Simulation summary

We ran PET-OMat-S (machine-learned potential) on a Zr-on-Ti substitution (Zr_Ti) in Ti₂Zn₅Sn in Pbam (1 in 8) and found that its substitution energy is -0.3 eV.
We ran PBEsol on Bi substituting for Pd in Pd2B in Pnnm (1 in 16) and found that its substitution energy is 2.7 eV.
When a Si-on-Ni substitution (Si_Ni) in δ-Al₃Ni₂ in P-3m1 (1 in 18) is calculated with HSE06, the substitution energy is 1.6 eV.
When a Pt substitutional (Pt_Ti) in α-Ti in P6₃/mmc (1 in 36) is calculated with r2SCAN, the substitution energy is -1.7 eV.
We ran r2SCAN on Ge substituting for Al in YIrAl4Si2 in P4/mmm (1 in 16) and found that its substitution energy is 1.1 eV.
When a La-on-Ba substitution (La_Ba) in Ba₂ZrFeO₆ in Fm-3m (1 in 6) is calculated with PBEsol, the substitution energy is -1.8 eV.
We ran LDA on N substituting for C (5-fold site) in CsNaC2 in Pbcm (1 in 16) (remark: doubtful: it includes the strain energy of another functional's geometry) and found that its substitution energy is -1.6 eV.
When In substituting for Sn (site 2 of 2) in Ca9Sn3O2 in P-3m1 (1 in 6) is calculated with r2SCAN, the substitution energy is 1.1 eV.
When a Ga-on-Cd substitution (Ga_Cd) in Mg₃CdO₄ in Cmmm (1 in 4) is calculated with LDA, the substitution energy is -0.1 eV.
We ran r2SCAN on Ge substituting for Si (site 4 of 4) in Co5Ni3Si4 in Pm (1 in 8) and found that its substitution energy is 1.0 eV.
When an Au-on-Ag substitution (Au_Ag) in RhAgF₆ in R-3 (1 in 4) is calculated with PET-OMat-S (machine-learned potential), the substitution energy is 1.3 eV.
We ran r2SCAN on a Ni-on-Al substitution (Ni_Al) in Fe₃Al in Fm-3m (1 in 8) and found that its substitution energy is 0.3 eV.